Simulation summary

Rb3CrF6 (Fm-3m); r2SCAN+U; conduction-band density-of-states effective mass 6.3 m_0; conduction band effective density of states Nc at 300 K 3.9e+20 cm⁻³; spacing of the two lowest conduction bands in the spin channel of the CBM 0.00 eV; separation between the spin-up and spin-down conduction band minima 0.56 eV; hole mass 41 m_0; hole density-of-states effective mass 32 m_0
Cs2LiVO4 (Cmc2_1); DFT (r2SCAN); conduction-band density-of-states effective mass 9.0 m_0; conduction band effective density of states Nc at 300 K 6.7e+20 cm⁻³; E_CB2 − E_CB1 0.00 eV; hole mass 7.4 m_0; hole density-of-states effective mass 13 m_0; valence-band effective DOS at 300 K 1.1e+21 cm⁻³